Task: estimate the DFT (LDA) result for a bilayer of α-In2Se3-type In2Te3 (fourfold side down) in AbBcA AbBcA stacking (atomic planes listed from the bottom, A/B/C for anions and a/b/c for cations) (remark: not checked against measurements; rough, as the gap is nearly or fully closed; a layer's own planes slip at some shifts, so it may keep its form only by symmetry).
Answer: energy of this stacking minus that of AbBcA BcCaB stacking 141.01 meV per unit cell, d_int (distance between the layers' facing atomic planes) 4.028 Å and Δφ (electrostatic potential in vacuum, above minus below) -1478.5 mV